Formula, Symmetry, Theory, Result
TlAuS, Cmcm, r2SCAN+rVV10, V/N 26 Å3/atom
BaMgMnBi2, P4/nmm, DFT-r2SCAN, theoretical electronic band gap 0.5 eV